| crystal | symmetry | system | functional | result | measured |
|---|---|---|---|---|---|
| Ga2STe2 | C2/m | - | rev-vdW-DF2 | electron band mass 0.28 m_e | - |
| L12 PdCu3 | Pm-3m | uniaxially strained by +1.5% along [110] | DFT (PBEsol) | calculated VBM–CBM gap 0.00 eV | unstrained PdCu3 (Fm-3m): band gap 0 eV (a metal, no gap) |
| Ir2Pt5Ge3Si5 | R3m | lattice fixed to that of Co2Pt5Ge3Si5 | GAM | density of electronic states g(E) within roughly 0.4 eV on either side of the Fermi level 0.514 states/eV per atom | - |
| HgSn3TeSe3 | Amm2 | on the lattice of PbSn3TeSe3 | DFT (r2SCAN) | density of electronic states g(E) within roughly 0.2 eV on either side of the Fermi level 0.333 states/eV per atom | - |